Calculated properties

P substituting for Si at the Σ9 (221)[1-10] symmetric tilt grain boundary in fluorite CoSi2, solute on the Si site 0.2 Å away from the interface plane, boundary area of 1.27 nm² per solute atom | r2SCAN meta-GGA (remark: not checked against measurements) | impurity segregation energy with respect to a substitutional lattice site in bulk CoSi2 (negative if bound) -0.34 eV
Al substituting for Co at the coincidence interface of Si-terminated CoSi2(111) with Ta-terminated WC-type TaN(0001), most compressed Co site, solute density 1/0.86 nm⁻², coincidence cell 7:12, twist 10.9°, ε(TaN) = -2.2%, -2.2% | r2SCAN meta-GGA (remark: not checked against measurements; an idealized interface, with no sites tried inside the TaN; the solute relaxes over 1 Å off that site) | impurity segregation energy with respect to a substitutional lattice site in bulk CoSi2 (negative if bound) 0.28 eV